HISS gives Hf on Al's site in θ-Al2O3 (C2/m) (on the Al site with 6 O neighbours at a mean 1.93 Å, net spin 1 μB at charge 0 and 0 μB at charge -1) (remark: such values missed their lab check) a vertical excitation energy from the defect level to the CBM, initial charge state -1 of 3.01 eV and a vertical photoluminescence energy for hole capture at charge -1 of 4.82 eV.
DFT (r2SCAN) predicts that a silicon vacancy in zircon-type ZrSiO4 (net spin 0 μB at charge -2 and 1 μB at charge -3, in a metastable form at charge -3) (remark: one charge is never the lowest (negative U); such energies were too low in their lab check) has a vertical excitation energy from the defect level to the CBM, initial charge state -3 of 1.32 eV and a vertical photoluminescence energy for hole capture at charge -3 of 3.91 eV.
DFT (r2SCAN) gives a defect pair of a hafnium vacancy and an oxygen vacancy in monoclinic HfO2 (on the O site with 3 Hf neighbours at a mean 2.08 Å, net spin 1 μB at charge +1 and 0 μB at charge 0) (remark: the host also self-traps holes; such energies were too low in their lab check) a vertical absorption energy for exciting a valence band electron to the defect at charge +1 of 2.10 eV.
DFT (r2SCAN) predicts that Ga on Si's site next to vanadium (V, which isn't a vacancy) on Si's site in 4H-SiC (P63mc) (on the hexagonal site of Si and the quasi-cubic site of Si, net spin 1 μB at charge -1 and 2 μB at charge -2) (remark: the pair isn't bound at some charges; such energies were too low in their lab check) has a vertical excitation energy from the defect level to the CBM, initial charge state -2 of 0.58 eV and a vertical photoluminescence energy for hole capture at charge -2 of 2.02 eV.
hybrid DFT (HSE06) predicts that a chromium atom occupying a silicon lattice site in sinoite (Si2N2O) (net spin 3 μB at charge -3 and 4 μB at charge -4) (remark: one charge is never the lowest (negative U); the same atoms are lower as another defect; the spin is unsure; an unsure charge correction; such energies were too low in their lab check) has a vertical excitation energy from the defect level to the CBM, initial charge state -4 of 1.25 eV and a vertical photoluminescence energy for hole capture at charge -4 of 5.34 eV.
DFT (r2SCAN) predicts that interstitial O in cubic Y2O3 (Ia-3) (net spin 1 μB at charge -1 and 0 μB at charge -2) (remark: one charge is never the lowest (negative U); the host also self-traps holes; such energies were too low in their lab check) has a vertical absorption energy for exciting a valence band electron to the defect at charge -1 of 2.48 eV.
hybrid DFT (HSE06) predicts that Zn on Ga's site in beta-Ga2O3 (C2/m) (on the Ga site with 4 O neighbours at a mean 1.84 Å, net spin 2 μB at charge +1 and 1 μB at charge 0, in a metastable form at charge 0) (remark: the host also self-traps holes; such energies were too low in their lab check) has a vertical absorption energy for exciting a valence band electron to the defect at charge +1 of 2.01 eV.
DFT (r2SCAN) predicts that a nickel atom occupying a zinc lattice site in zincite (ZnO) (net spin 3 μB at charge +1 and 2 μB at charge 0) (remark: such energies were too low in their lab check) has a vertical absorption energy for exciting a valence band electron to the defect at charge +1 of 1.23 eV.